First-principles data

Zn2AuRu in P4/mmm, no. 123
functional: r²SCAN
net magnetic moment μ: 0.07 μB per atom